Compound	Symmetry	Functional	Lowest optical phonon frequency at Γ (imaginary shown as negative) [cm^-1]
monoclinic ordered TaGe0.25Sn0.75	#8	r2SCAN meta-GGA	45.08